Q: What does r2SCAN+U give for NiZnGeO4 in Pnma?
A: The ΔH_f is -1.67 eV atom⁻¹.

Q: What does r2SCAN+rVV10 give for SnSc3N2 in P63/mmc?
A: The ΔH_f is -1.75 eV atom⁻¹.

Task: estimate the DFT-r2SCAN result for Ba4GeAs4 in P-43n.
Answer: ΔH_f -1.20 eV atom⁻¹

Task: estimate the r2SCAN+rVV10 result for Lu2Na2B2TeO10 in P21/c.
Answer: ΔH_f -2.68 eV atom⁻¹

Q: What does vdW-DF-cx give for Ta2Te3 in C2/m?
A: The ΔH_f is -0.34 eV atom⁻¹.

Task: estimate the r2SCAN+U result for Li4Mn3Ti5O16 in P21.
Answer: ΔH_f -2.81 eV atom⁻¹

Task: estimate the DFT-r2SCAN result for Ag4Mg3 in I4/mmm.
Answer: ΔH_f -0.18 eV atom⁻¹

Q: What does DFT-r2SCAN give for In3GeO6 in R-3?
A: The ΔH_f is -1.68 eV atom⁻¹.

Q: What does r2SCAN+rVV10 give for CaCu2S2 in P-3m1?
A: The ΔH_f is -1.12 eV atom⁻¹.

Task: estimate the B3LYP result for Cd11PtC12N24 in C2/m.
Answer: ΔH_f 0.15 eV atom⁻¹

Q: What does DFT-r2SCAN give for ScPd3Sn in Cmcm?
A: The ΔH_f is -0.81 eV atom⁻¹.

Q: What does DFT-r2SCAN give for AgCs in Pm-3m?
A: The ΔH_f is 0.11 eV atom⁻¹.

Q: What does r2SCAN+rVV10 give for CdMg2SeS2 in Cmc21?
A: The ΔH_f is -1.32 eV atom⁻¹.

Task: estimate the DFT-r2SCAN result for YS2 in P21/c.
Answer: ΔH_f -1.99 eV atom⁻¹

Task: estimate the r2SCAN+rVV10 result for Sn2Zn2La3 in Immm.
Answer: ΔH_f -0.74 eV atom⁻¹

Task: estimate the r2SCAN+rVV10 result for MgRb2Cl4 in I4/mmm.
Answer: ΔH_f -2.31 eV atom⁻¹